Crystal & Space group & Case & Method & Result \\
\hline
Cu₃PS₄ & Pmn2₁ & -1.5% biaxial strain in the (010) plane & r2SCAN meta-GGA & maximum distance from S to its first-shell neighbors 2.298 Å; lattice strain Δd/d_0 of the (010) planes 1.355 % \\
Cd₂Zn₃S₂Se₃ & Imm2 & - & r2SCAN meta-GGA & maximum distance from S to its first-shell neighbors 2.538 Å \\
Pb₂Sn₂HgS₅ & Cm & +0.75% biaxial strain in the (010) plane & HSE06 hybrid DFT & maximum distance from S to its first-shell neighbors 3.209 Å; lattice strain Δd/d_0 of the (010) planes -0.439 % \\
CdHg2ZnTeS3 & Amm2 & - & r2SCAN meta-GGA & maximum distance from S to its first-shell neighbors 2.606 Å \\
KSbS₂ & C2/c & +1.5% uniaxial strain along [010] & r2SCAN meta-GGA & maximum distance from S to its first-shell neighbors 2.773 Å; mean transverse normal strain -0.346 % \\
La₃AuS₆ & P1̄ & -1.2% biaxial strain in the (001) plane & HSE06 hybrid DFT & maximum distance from S to its first-shell neighbors 2.887 Å; lattice strain Δd/d_0 of the (001) planes 1.543 % \\
Zn4SSe3 & Cm & -0.5% biaxial strain in the (001) plane & r2SCAN meta-GGA & maximum distance from S to its first-shell neighbors 2.366 Å; lattice strain Δd/d_0 of the (001) planes 0.488 % \\
Al₂S₃ & C2/m & -2% biaxial strain in the (001) plane & r²SCAN+D3(BJ) & maximum distance from S to its first-shell neighbors 2.295 Å; lattice strain Δd/d_0 of the (001) planes 1.076 % \\
Sn2PtS4Se2 & C2/m & -1% biaxial strain in the (100) plane & r²SCAN+D3(BJ) & maximum distance from S to its first-shell neighbors 2.584 Å; lattice strain Δd/d_0 of the (100) planes 1.363 % \\
In₂AlGaS₄ & Cm & +0.5% biaxial strain in the (010) plane & r2SCAN meta-GGA & maximum distance from S to its first-shell neighbors 2.311 Å; lattice strain Δd/d_0 of the (010) planes -0.189 % \\
Cu₃TaS₂Te₂ & Cmm2 & -3% uniaxial strain along [010] & r2SCAN meta-GGA & maximum distance from S to its first-shell neighbors 2.354 Å; mean transverse normal strain 0.563 % \\
VS & Pnma & +1% biaxial strain in the (001) plane & DFT (PBEsol) & maximum distance from S to its first-shell neighbors 2.466 Å; lattice strain Δd/d_0 of the (001) planes -0.888 % \\
SiSSe & Ima2 & at 4 GPa & HSE06+D3 & maximum distance from S to its first-shell neighbors 2.119 Å; volume strain ε_V -20.73 % \\
Cu₂SiS₂Te & Imm2 & at 12 GPa & r2SCAN meta-GGA & maximum distance from S to its first-shell neighbors 2.206 Å; volume strain ε_V -11.27 % \\
SnPtS₂Se₂ & C2/m & +1.6% uniaxial strain along [001] & r²SCAN+D3(BJ) & maximum distance from S to its first-shell neighbors 2.587 Å; mean transverse normal strain -0.558 % \\
Ba₂YAg₅S₆ & C2/m & +0.5% biaxial strain in the (010) plane & DFT (PBEsol) & maximum distance from S to its first-shell neighbors 3.242 Å; lattice strain Δd/d_0 of the (010) planes -0.413 % \\